- reaction of H3PO4 in water that cleaves the Hf–N bond of Hf(NH2)3–NHHf(NH2)3, a cluster model of N-rich Hf nitride, 3 further explicit waters, etchant at 1 mol/L, a path on which the metal first binds the new group: ωB97M-V/SMD//B3LYP-D4 (remark: this method missed its lab check; the metal has fewer neighbors than in many solids, so may react far more easily than its film; the metal may hold too few waters; ωB97M-V's barriers on metals are below measured ones; forms with a further bridge, which can be much lower, were left out) effective activation Gibbs energy at 25 °C (maximum rise above the lowest preceding minimum, reactants and off-path minima included) 76.6 kJ/mol, lg(k/s⁻¹) per bond from Eyring theory at 25 °C and c(etchant) = 1 mol/L -0.6